DFT results

[r2SCAN+U+rVV10] orthorhombic MnHPO4·H2O [Ama2]: density ρ = 2.90 g/cc
[r²SCAN] orthorhombic sodium lutetium double tungstate [Cmm2], spin polarisation off: density ρ = 7.79 g/cc, cohesive energy = 6.28 eV atom⁻¹
[GGA-PBE] hexagonal CdPdDy [P-62m]: density ρ = 9.65 g/cc, decomposition energy (negative if stable) = -6 meV per atom, DOS at E_F = 0.76 per eV per atom
[GGA-PBE] orthorhombic AlW8Ge [Cmmm]: density ρ = 16.37 g/cc, decomposition energy (negative if stable) = 118 meV per atom, cohesive energy = 7.34 eV atom⁻¹, DOS at E_F = 0.53 per eV per atom